First-principles data

MS-PBEl gives a substitutional Cs impurity at the Ba site (Cs_{Ba}) in cubic Ba₃GeO₅ (P4̄3m) (1 out of 12) a net spin magnetisation per cell of 1 μB and a max. atomic spin moment ms of 0.396 μB.
r2SCAN predicts that tetragonal Fe₅AlSi₄ (P4/mmm) has an electronic density of states near the Fermi level (within about 0.2 eV) of 0.230 states/eV per atom.
HSE06 gives the monoclinic Nb₄Ru₅Co(110) surface (C2/m) (slab thickness = 11.9 Å) an electronic density of states near the Fermi level (within about 0.2 eV) of 0.512 states/eV per atom.
MACE-MPA-0 (machine-learned potential) gives cubic V₆CrGa (Pm3̄) a volume per atom of 13.1 Å³ per atom.